Calculated properties

Crystal & Symmetry & Case & Method & Remark & Result \\
\hline
cobalt monosilicide & No. 198 & unsupported nanowire of diameter 0.42 nm with its axis along [110], made, 8 atoms per unit cell, composition Co4Si4 & r²SCAN & this method missed its lab check on elements' work functions; partly reconstructed from the ideal cut; magnetic here, unlike the bulk, perhaps spuriously; counted from a Fermi level inside its gap & workfunction ϕ 4.50 eV \\
restructured amorphous Si3N4 surface bearing NH2 and NH following exchange of 2.6 NH2 per nm² for fluorine & - & reaction NH2(surface) + 1/2 F2(g) → F(surface) + 1/2 N2(g) + H2(g), 1.16 nm² supercell & HSE06//r2SCAN+rVV10 & not checked against measurements; its edge-sharing tetrahedra may be unusually reactive; one patch of a glass that a learned potential made & average reaction energy from zero to this coverage -2.80 eV \\
gas-phase reaction CH3C(O)OH + cyclo[OSiH2OSiH2OSiH2OSiH2] → CH3C(O)OSiH2OSiH2OSiH2OSiH2OH & - & second reactant: a molecular model of a siloxane ring of four Si; surface modeled: silica & PBE0-D3(BJ)//ωB97X-D3(BJ) & not checked against measurements & ΔH‡ (298 K, singlet path, vs. separated reactants) 38.4 kJ mol⁻¹ \\
interstitial Ti in amorphous TiN & - & starting positions at the largest voids, after relaxation, mean over sites & r²SCAN & not checked against measurements; a learned potential made the glass & solution energy with respect to elemental bulk Ti -0.95 eV \\
zinc telluride & No. 216 & ISF lying in the (111) plane, 3% tensile strain normal to the plane, including the work done against the constant normal stress, periodic repeat of 51 Å & TASK on r2SCAN geometries & not checked against measurements; a shift away from the gap comes only from the repetition & calculated band-gap shrinkage 0.000 eV; valence band maximum relative to that of the perfect crystal 0.006 eV; conduction band offset relative to the perfect crystal (positive upward) 0.006 eV \\
C at the (11-21)[1-100] symmetric tilt grain boundary in hcp Ru & - & one solute atom per 0.84 nm² & RPBE & the same calculation in r2SCAN missed its lab check & min E_seg vs. interstitial solute in bulk Ru (E_seg < 0: segregation favored) -0.30 eV \\
hydroxylated (111) surface of bixbyite-type Y2O3 with a bridging OH coverage of 3.1 nm⁻² & - & surface Y atom (bonded to 6 O, and to Cl of the adsorbate; 1.2 Å below the adsorbate-free surface's top heavy atom) beside the adsorbed product of the step O-H* + HfCl4 → O-HfCl3* + HCl, adsorption density 0.52 nm⁻² & r2SCAN ΔSCF on r2SCAN+rVV10 geometries & its lab check passed, but had no case like this; the product may have lower forms; less sure for a transition metal in a compound & binding energy offset of the yttrium 3d5/2 photoemission peak from the substrate's own peak 0.75 eV; Y 3d5/2 CLS in the initial-state approximation, relative to the substrate peak 0.76 eV; Y 3d5/2 final-state shift vs. the substrate line -0.01 eV \\
amorphous 2:1:1 indium-gallium-zinc oxide & - & Ga atom (with a share of the trapped electrons; neighbours O at 1.86, 1.91 and 1.97 Å; nearest metal Ga at 2.63 Å; 1.52 Å from the defect) at an O vacancy (charge 0; the missing O was bonded to 2 Ga and 1 Zn; nearest metals Ga at 1.4 Å, Ga at 1.5 Å, Zn at 2.1 Å, Ga at 2.8 Å and Ga at 3.7 Å) & r²SCAN & such values missed their lab check; a learned potential made the glass; the sign means little, as η is near 1 & gallium-71 quadrupolar coupling C_Q 18.3 MHz; EFG asymmetry parameter η 0.93 \\
monoclinic (P21/c) ZrO2 where Al and Si occupy 12.5% and 6.25% of the cation sites and compensating vacancies occupy 3.12% of the O sites & - & stress-free, Zr26Al4Si2O62 SQS supercell, one configuration & r2SCAN+rVV10 & - & mass density 5.392 g/cm³; effective infrared-active mode frequency 330 1/cm \\
gas-phase dissociation WOCl4(OMe2) → WOCl4 + Me2O & - & - & ωB97M-V//ωB97X-D3(BJ) & not checked against measurements & 0 K bond dissociation energy 0.75 eV \\
amorphous 1:1:2 indium-gallium-zinc oxide & - & H atom (neighbours In at 1.71 Å (which has 4 O), Zn at 1.84 Å (3 O); nearest O at 2.58 and 2.58 Å; H at 2.23 Å) at an O vacancy holding two H (charge 0; as two H on metals; the missing O was bonded to 2 In and 2 Zn; nearest metals Zn at 2.1 Å, Zn at 2.2 Å, In at 2.2 Å, In at 2.5 Å and Zn at 3.5 Å) & r²SCAN & such values missed their lab check, which had only other elements; a learned potential made the glass & C_Q(²H) 0.087 MHz; EFG asymmetry parameter η 0.07 \\
amorphous InGaZnO4 of low density (4.75 g/cm³) & - & O atom (bonded to 2 In and 1 Ga; 2.99 Å from the defect) at interstitial H (charge -1; as a hydroxyl; nearest metals Ga at 2.3 Å, In at 2.6 Å, Zn at 3.0 Å, Ga at 3.1 Å and In at 3.1 Å) & r²SCAN & such values missed their lab check; a learned potential made the glass; metals trap two of the electrons, and in HSE06 such forms are almost never as stable as charge +1 & oxygen-17 quadrupolar coupling C_Q 5.17 MHz; EFG asymmetry parameter η 0.65 \\